| compound | system | theory | remark | result |
|---|---|---|---|---|
| (101) surface of α-cristobalite SiO2 with a single-silanol density of 4.9 nm⁻² | N atom (bonded to 2 C and Al; accepting an H bond from O; one of 2 alike) of intact adsorbed Al(NMe2)3, θ = 0.61 nm⁻² | PBEsol ΔSCF on r²SCAN+rVV10 geometries | its lab check passed, but had no case like this; at best metastable, as a reacted form is lower | N 1s core ionization energy (relative to the vacuum level of the surface with no adsorbate, calibrated using one experimental peak) 403.71 eV |
| amorphous Si3N4 slab terminated by NH2 (4.3 nm⁻²) and NH (4.3 nm⁻²) | surface N atom (bonded to H and 2 Si, and to Hf of the adsorbate; donating an H bond to N; 2.1 Å below the adsorbate-free surface's top heavy atom) beside the adsorbed product of the step N-H* + Hf(NMe2)4 → N-Hf(NMe2)3* + HNMe2, θ = 0.86 nm⁻² | r²SCAN ΔSCF on r²SCAN+rVV10 geometries | its lab check passed, but had no case like this; one small patch, and a learned potential made the glass; the surface is metastable, as it has a lower form; the product may have lower forms | N 1s core ionization energy (relative to the vacuum level of the surface with no adsorbate, calibrated using one experimental peak) 402.16 eV; N 1s CLS relative to the substrate component 1.14 eV; initial-state contribution to the N 1s core-level shift relative to the substrate peak 1.18 eV; core-hole screening contribution to the N 1s BE shift relative to the substrate signal -0.04 eV |